- thorium manganese germanide ThMn$_2$Ge$_2$ [I4/mmm, tetragonal]: SevenNet-l3i5 (machine-learned potential) lowest zone-center optical phonon frequency (negative if imaginary) 95.16 1/cm
- Ge4P2BrCl, sheet: PW91 (remark: doubtful) CBM depth below vacuum 4.20 eV
- Th3Si2 [P4/mbm], (101) surface, 5.4 Å film: r2SCAN near-Fermi-level density of states (DOS, window half-width ≈ 0.2 eV) 1.095 states/eV per atom
- V2Al5 [P4/mbm], (100) surface, 9.0 Å film: revPBE near-Fermi-level density of states (DOS, window half-width ≈ 0.2 eV) 0.920 states/eV per atom
- intermetallic Li$_2$CdPd [Fm$\bar{3}$m, cubic]: PBE near-Fermi-level density of states (DOS, window half-width ≈ 0.4 eV) 0.317 states/eV per atom
- Pb$_2$SnSeTe$_2$ (100) surface [Imm2, orthorhombic], t$_{film}$ = 6.7 Å: PBE (remark: doubtful: it includes the strain energy of another functional's geometry) surface energy 0.48 J/m^2
- Ta$_4$CN [P$\bar{3}$m1, trigonal]: optB88-vdW near-Fermi-level density of states (DOS, window half-width ≈ 0.4 eV) 0.361 states/eV per atom
- Sn3Ge5CSi3 [P3m1], Al substituting for Ge (site 5 of 5), 20% Al: r2SCAN+rVV10 near-Fermi-level density of states (DOS, window half-width ≈ 0.4 eV) 0.180 states/eV per atom
- silver phosphide AgP$_2$ [P2$_1$/c, monoclinic], (001) surface plane, t$_{film}$ = 14.2 Å: PBE (remark: doubtful: it includes the strain energy of another functional's geometry) surface energy 0.93 J/m^2
- epsilon-GaTe [P$\bar{6}$m2, hexagonal], freestanding sheet, thickness of 2 layers: PBEsol+D3 (remark: doubtful) E$_{vac}$ − E$_{VBM}$ 4.79 eV [experimental value: GaTe (C2/m): ionisation energy = 4.95 eV]
- Pt$_3$SSe$_5$, neutral platinum antisite on the selenium site (Pt$_{Se}$) (site 3 of 5) in a sheet, 27-atom supercell: PBE calculated widest DOS gap near the Fermi level E$_F$ 1.345 eV, calculated gap between the highest occupied and lowest unoccupied levels 1.345 eV
- rock-salt ZnO [Fm-3m], (001) surface, 8.7 Å film: PBE ⟨d$_{NN}$⟩ 2.153 angstrom, separation of the film's two opposite outermost atomic planes 6.532 angstrom, shortest interatomic distance 2.138 angstrom
- Ag [Fm-3m], (001) surface, 4.1 Å film: SCC-DFTB (tight binding) near-Fermi-level density of states (DOS, window half-width ≈ 0.2 eV) 0.414 states/eV per atom
- barium copper arsenide BaCu$_2$As$_2$ [I4/mmm, tetragonal], (101) surface plane, t$_{film}$ = 11.8 Å: PBEsol WF 4.44 eV
- Mg$_2$SnZn$_3$S$_3$Se$_3$ [P31m, trigonal], antimony at the selenium position (Sb$_{Se}$), sublattice concentration 1/9: HSE06 largest atomic spin magnetic moment 0.189 μ_B
- indium gallium aluminum phosphide InGaAlP$_3$ [Cm, monoclinic]: PBE cell length a 13.25 angstrom, lattice parameter b 3.990 angstrom, c-axis lattice parameter 5.660 angstrom, crystal density 3.737 g/cm^3, ⟨d$_{NN}$⟩ 2.409 angstrom, β angle of the conventional unit cell 115.3 degrees